DFT results

Compound  Space group  Functional  Calculated band gap [eV]
GeTiO4  Pmc21  revTPSS  2.86